{"compound": "Ga7Te10", "space_group": "R32", "method": "r²SCAN+rVV10", "theoretical widest band gap in the vicinity of the Fermi level [eV]": 1.150, "theoretical energy gap between occupied and unoccupied states [eV]": 1.150}
{"compound": "Ba₂PPd₆Sn", "space_group": "R3̄m, rhombohedral", "method": "BEEF-vdW", "remark": "doubtful: the average over energy may be far from the value at the Fermi level itself, and can even change the other way", "density of states N(E) averaged over approximately EF ± 0.4 eV [states/eV per atom]": 0.392}
{"compound": "GeLiPdSc", "space_group": "F4̄3m, cubic", "method": "HLE16", "remark": "doubtful", "mean high-frequency relative permittivity": 25.20, "static refractive index n(0) averaged over directions": 5.020}
{"compound": "AlO₄V", "space_group": "P2/c, monoclinic", "system": "Mg dopant on an Al site, 1 in 4", "method": "r2SCAN meta-GGA", "substitution energy [eV]": 2.9}
{"compound": "Hf₃S₃Se₂Te", "space_group": "Cm, monoclinic", "system": "2D slab, 2 layers", "method": "DFT-LDA", "remark": "doubtful", "electron affinity (EA) [eV]": 5.2}
{"compound": "LiNbO3-type O₃SnZn", "method": "GW (G0W0@r²SCAN)", "theoretical widest band gap in the vicinity of the Fermi level [eV]": 3.321, "theoretical energy gap between occupied and unoccupied states [eV]": 3.321, "expt.": "band gap 3.4 eV"}
{"compound": "CuK₂S₄V (100) surface", "space_group": "Fddd, orthorhombic", "system": "5.3 Å film", "method": "DFT (PBEsol)", "ionization potential (IP) [eV]": 3.9}
{"compound": "GeO₄Zr", "space_group": "I4₁/a, tetragonal", "method": "DFT (PBEsol)", "arithmetic mean of the Voigt and Reuss shear moduli [GPa]": 90.99, "Hill Young's modulus EH [GPa]": 240.3, "C11 [GPa]": 406.5, "C12 [GPa]": 174.6, "C13 [GPa]": 136.8, "C33 [GPa]": 321.8}
{"compound": "haydeeite (Cl₂Cu₃H₆MgO₆)", "system": "neutral Mg on the Cu site, 36-atom cell", "method": "PBEsol+DMFT", "largest screened d-shell local moment in the paramagnetic phase [μB]": 0.891, "max. instantaneous d moment [μB]": 0.952}
{"compound": "ordered NbMo₂.₅W₀.₅", "space_group": "Immm, orthorhombic", "method": "r2SCAN meta-GGA", "density of states N(E) averaged over approximately EF ± 0.4 eV [states/eV per atom]": 0.477, "NbMo₃–NbW₃ mixing energy (Immm endmembers as reference) [meV per atom]": 5.585}
{"compound": "Ba6GaSb2", "space_group": "P31m", "system": "neutral H interstitial, 27-atom cell, from the pure elements", "method": "r2SCAN meta-GGA", "E_form [eV]": -1.0}
{"compound": "AsMo₂S₂ (110) surface", "space_group": "P2₁/m, monoclinic", "system": "11.2 Å film", "method": "HISS", "remark": "doubtful: it includes the strain energy of another functional's geometry", "E_surf [J/m2]": 1.8}